TiCs2F2Br4 [C2/m] was studied in LDA, where its calculated direct band gap equals 1.424 eV.